1. W4Mo4Si12GeC19 (R3m): PBEsol density of states within about 0.4 eV of the Fermi level 0.387 states/eV per atom
2. In4Se3S (Pm), sheet, 1 layer: N12 (remark: doubtful: it includes the strain energy of another functional's geometry) energy of formation -0.4 eV/atom
3. Ca3Ta3WN7Cl (R3m), dopants on mutually distant sites: r2SCAN+SOC density of states within about 0.4 eV of the Fermi level 0.263 states/eV per atom
4. AuInTe2 (Pccm): LDA calculated band gap 0.9 eV
5. In4GaAl2As7 (P1), neutral aluminum vacancy (site 1 of 2), 28-atom host supercell, chemical potentials taken from the elemental phases: LDA (remark: doubtful: it includes the strain energy of another functional's geometry) defect formation energy 3.8 eV
6. PbZrO3 (Imma), neutral Pb-on-Zr antisite, 30-atom cell, from the pure elements: PBEsol defect formation energy 7.9 eV
7. Au3Ag2In2(001) slab (P-1), 6.6 Å thin film: PET-MAD-S 1.6 (machine-learned potential) surface energy 0.8 J/m2
8. skutterudite RhP3, neutral phosphorus vacancy, 32 atoms per supercell: PBEsol density of states within about 0.4 eV of the Fermi level 0.178 states/eV per atom